Simulation summary

| Compound | Space group | Case | Method | Remark | Energy of formation [eV] |
|---|---|---|---|---|---|
| tetragonal TaNbCu3Al3 | P4mm | neutral antisite aluminum on the niobium sublattice (AlNb), 32-atom supercell, elemental reference states | DFT-PBEsol | - | -0.47 |
| tetragonal Zr2TaGe2 | P4/mbm | neutral missing tantalum atom (VTa), 40-atom supercell, elemental reference states | MS0 | doubtful: it includes the strain energy of another functional's geometry | 2.43 |
| In2AlN3 | Cm | neutral Cu interstitial, 36-atom cell, from the pure elements | DFT-PBEsol | - | 3.49 |
| triclinic MgZn7S7Te | P1 | neutral missing sulfur atom (VS) (site 3 of 7), 32-atom supercell, elemental reference states | PET-OMat-S (machine-learned potential) | - | 3.33 |
| monoclinic CsNaPtAs2 | C2/c | neutral missing arsenic atom (VAs), 30-atom supercell, elemental reference states | DFT-HSE06 | doubtful: it includes the strain energy of another functional's geometry | 2.02 |
| FePt3Ni12 | I4/mmm | neutral Ni vacancy (next to 2 Fe, 8 Ni and 2 Pt), 32-atom cell, from the pure elements | MACE-MPA-0 (machine-learned potential) | - | 1.49 |
| Sr3CaRh8 | Cm | neutral Sr vacancy (next to 12 Rh and 4 Sr), 36-atom cell, from the pure elements | DFT-PBEsol | - | 3.02 |
| tetragonal Y5Bi4Se | I4/m | neutral missing yttrium atom (VY) (next to 5 Bi and 1 Se), 30-atom supercell, elemental reference states | WC | doubtful: it includes the strain energy of another functional's geometry | 3.03 |
| trigonal KCdBiCl6 | P312 | neutral native chlorine interstitial (Cl_i), 27-atom supercell, elemental reference states | SevenNet-l3i5 (machine-learned potential) | - | 0.24 |
| Ti3GaC | Cmmm | neutral Ga interstitial, 30-atom cell, from the pure elements | BEEF-vdW | doubtful: it includes the strain energy of another functional's geometry | 1.61 |
| tetragonal YPdAuAg | I-4m2 | neutral missing yttrium atom (VY), 32-atom supercell, elemental reference states | DFT-r2SCAN | - | 2.91 |
| monoclinic Hf2ZrNi4Si4 | C2/m | neutral missing silicon atom (VSi) (6-fold site), 33-atom supercell, elemental reference states | DFT-PBEsol | doubtful: a label or description may not fit the structure that was computed | 3.72 |
| AgHg2GaSe4 | I-42m | neutral Ga interstitial, 32-atom cell, from the pure elements | DFT-PBEsol | doubtful | 1.37 |
| monoclinic Cd4Zn2S5Te | Cm | neutral missing cadmium atom (VCd) (site 1 of 4), 24-atom supercell, elemental reference states | vdW-DF2 | doubtful: it includes the strain energy of another functional's geometry | 2.74 |
| triclinic Hf2Mo2C3 | P-1 | neutral missing carbon atom (VC) (next to 4 Hf and 2 Mo), 35-atom supercell, elemental reference states | DFT-PBEsol | - | 1.63 |
| Cd2Zn3Te5 | R3m | neutral Cd-on-Te antisite (site 3 of 5), 40-atom cell, from the pure elements | AM05 | doubtful: it includes the strain energy of another functional's geometry | 3.44 |